DFT results

- GaCo4MnVSi (I41md): r²SCAN formation energy -0.41 eV/atom
- Co2YB2 (Fddd): r²SCAN formation energy -0.47 eV/atom
- MoZr2C3 (Immm): r²SCAN formation energy -0.62 eV/atom
- Li3VO4 (I-42m): r2SCAN+U formation energy -2.48 eV/atom
- Ba15O14 (P-3m1): optB86b-vdW formation energy -2.65 eV/atom
- ZrMg2Dy4GeO12 (P-1): r²SCAN formation energy -3.40 eV/atom
- NaCs2SbF6 (Fm-3m): rev-vdW-DF2 formation energy -2.74 eV/atom
- ZrTeSe2 (P-1): r2SCAN+rVV10 formation energy -1.13 eV/atom
- AlMgYB6 (Pmma): r²SCAN formation energy -0.43 eV/atom
- Al5Ru6Mo (Immm): r²SCAN formation energy -0.67 eV/atom
- Ga2BeCo4Ti (P4/mmm): r²SCAN formation energy -0.32 eV/atom
- CuZrPS (Pnma): r²SCAN formation energy -1.11 eV/atom
- K8CsBr (R3m): optB86b-vdW formation energy -0.35 eV/atom
- BeAl2SiAs4 (I-42m): r²SCAN formation energy -0.44 eV/atom
- chalcopyrite GaInP2: r²SCAN formation energy -0.44 eV/atom
- BiTmO3 (R-3): HSE formation energy -2.38 eV/atom
- ZnCdTe2 (P-4m2): r2SCAN+rVV10 formation energy -0.51 eV/atom
- Be2B3N7 (P-62m): r2SCAN+rVV10 formation energy -0.86 eV/atom
- NiCaGe2 (Cmcm): r²SCAN formation energy -0.57 eV/atom
- KSb2Se4 (P-1): r2SCAN+rVV10 formation energy -0.57 eV/atom
- AlOsLiH6 (R3): HSE formation energy -0.27 eV/atom
- Zn3SnGeTe5 (R3m): r2SCAN+rVV10 formation energy -0.35 eV/atom
- V3Zn2Ca3O12 (I41/acd): r2SCAN+U formation energy -2.69 eV/atom
- Nb6Ba3Si4O26 (P31m): r²SCAN formation energy -3.11 eV/atom
- Mg2CaSb2 (P-3m1): HSE formation energy -0.85 eV/atom
- V7InO18 (R32): r2SCAN+U formation energy -2.28 eV/atom
- KBaHfWO6 (F-43m): r2SCAN+rVV10 formation energy -3.02 eV/atom
- Zn4OS3 (P-43m): r²SCAN formation energy -1.07 eV/atom
- AlY3Po6 (Cmc21): HSEsol formation energy -1.06 eV/atom
- TiNbB4 (P6/mmm): r²SCAN formation energy -0.96 eV/atom
- W2V2BiSmO12 (P21): r2SCAN+U formation energy -2.45 eV/atom
- AlMgAsSe (R3m): r2SCAN+rVV10 formation energy -0.99 eV/atom